r2SCAN+rVV10 run on hexagonal C(0001)/monoclinic In2Ge2O7(010) interface (remark: this method failed a lab check: work of separation) finished: work per unit area to separate the interface into two free surfaces = 0.402 J/m²
r2SCAN+rVV10 run on Rh(111) on ZnTiO3(10−14) (ilmenite structure) finished: interlayer distance at the interface = 1.73 Å
r2SCAN+rVV10 with HSE06 band edges run on rhombohedral TlErS2(0001) on an orthorhombic AlInN2(110) [wurtzite (10-10)] substrate (remark: 4f levels left out) finished: E_v(TlErS2) - E_v(AlInN2) = 1.34 eV, E_c(TlErS2) - E_c(AlInN2) = 0.637 eV
r2SCAN+rVV10 run on BiOCl on WTeSe finished: binding energy per unit area = 14.0 meV/Å^2, van der Waals gap = 3.39 Å, potential step due to the interface dipole = -0.0427 eV
r2SCAN+rVV10 run on hexagonal MnSb(10-10)/orthorhombic ZrGeTe4(010) interface (remark: this method failed a lab check: work of separation) finished: work per unit area to separate the interface into two free surfaces = 0.451 J/m²
r2SCAN+rVV10 with HSE06 band edges run on hexagonal Mg(0001)/orthorhombic BaSiN2(010) Schottky contact (remark: this method failed a lab check: a barrier's change between two metals on one substrate) finished: Schottky barrier height for electrons = 3.67 eV, Schottky barrier height for holes = 0.466 eV
r2SCAN+rVV10 run on Rh(111) on BaO(001) (rock salt structure) (remark: this method failed a lab check: a work of adhesion's change between two substrates) finished: reversible work per unit area to separate the interface into two free surfaces = 1.10 J/m², W_ad (capped at 2γ_metal) = 1.10 J/m², equilibrium contact angle = 126 deg
r2SCAN+rVV10 with HSE06 band edges run on tetragonal Zr2Ni(211)/rock-salt MgO(100) Schottky contact (remark: this method failed a lab check: a barrier's change between two metals on one substrate) finished: Schottky barrier height for electrons = 2.36 eV, Schottky barrier height for holes = 4.33 eV
r2SCAN run on SrMgAg2 in #194 finished: elastic shear modulus = 17 GPa, E = 45 GPa
r2SCAN+rVV10 run on I41/a CaMoO4(001) on C2/c BiVO4(010) finished: work per unit area to separate the interface into two free surfaces = 1.32 J/m², shortest interatomic distance across the interface = 2.46 Å, interface dipole potential step ΔV = -0.591 eV
r2SCAN run on Zr2Ga3 in #43, (101)-oriented surface finished: surface energy = 1.73 J/m²
r2SCAN run on InMg on an amorphous ZrO2 substrate (remark: a learned potential made the glass) finished: vacuum work function of the electrode cleaved from the insulator = 3.56 eV, rigid work of separation = 1.80 J/m²
r2SCAN+rVV10 run on hexagonal MnTe(0001)/α-BaCu2S2(101) interface finished: work per unit area to separate the interface into two free surfaces = 1.26 J/m², shortest interatomic distance across the interface = 2.40 Å, interface dipole potential step ΔV = 1.27 eV
r2SCAN+rVV10 with HSE06 band edges run on rock-salt MgO(100) on a half-Heusler NbFeSb(100) substrate finished: E_v(MgO) - E_v(NbFeSb) = -2.66 eV, E_c(MgO) - E_c(NbFeSb) = 2.78 eV
r2SCAN+rVV10 run on tetragonal BaTiO3(100)/cubic MgS(100) interface finished: work per unit area to separate the interface into two free surfaces = 0.796 J/m², shortest interatomic distance across the interface = 2.09 Å, interface dipole potential step ΔV = -0.265 eV
r2SCAN+rVV10 with HSE06 band edges run on orthorhombic InI(010) on a cubic Ge(111) substrate finished: E_v(InI) - E_v(Ge) = -0.935 eV, E_c(InI) - E_c(Ge) = -0.190 eV
r2SCAN run on Ti2CN in R-3m finished: bulk modulus B = 281 GPa
r2SCAN+rVV10 run on rhombohedral B6P(01-12)/orthorhombic BiVO4(001) interface finished: work per unit area to separate the interface into two free surfaces = 3.07 J/m², shortest interatomic distance across the interface = 1.42 Å, interface dipole potential step ΔV = -0.176 eV
r2SCAN+rVV10 run on tetragonal TiAl3(112)/ferroelectric orthorhombic HfO2(110) interface, lattice match 2 (remark: this method failed a lab check: work of separation) finished: work per unit area to separate the interface into two free surfaces = 1.56 J/m²
HSE06 + SOC run on junction between Ga0.875In0.125P and Ga0.875Al0.125P, strained to GaP (001) finished: E_c(Ga0.875Al0.125P) - E_c(Ga0.875In0.125P) = -0.0212 eV, E_v(Ga0.875In0.125P) - E_v(Ga0.875Al0.125P) = 0.145 eV, calculated E_g(Ga0.875In0.125P) = 2.11 eV, calculated E_g(Ga0.875Al0.125P) = 2.23 eV
r2SCAN+rVV10 run on α-BiTaO4(110)/orthorhombic AlGaN2(010) [wurtzite (10-10)] interface, lattice match 2 finished: work per unit area to separate the interface into two free surfaces = 1.55 J/m², shortest interatomic distance across the interface = 1.88 Å, interface dipole potential step ΔV = -0.183 eV
r2SCAN+rVV10 run on Fm-3m Cu(110) on Fm-3m LuN(100), fit 2 (remark: this method failed a lab check: work of separation) finished: work per unit area to separate the interface into two free surfaces = 1.73 J/m²
r2SCAN+rVV10 with HSE06 band edges run on P212121 BaSiO3(001) on P21/c ZrO2(110) finished: E_v(BaSiO3) - E_v(ZrO2) = -1.20 eV, E_c(BaSiO3) - E_c(ZrO2) = 0.0587 eV
r2SCAN+rVV10 run on P42/m La2Pd2O5(110) on P42/mnm NiF2(101) finished: work per unit area to separate the interface into two free surfaces = 1.43 J/m², shortest interatomic distance across the interface = 1.96 Å, interface dipole potential step ΔV = -1.46 eV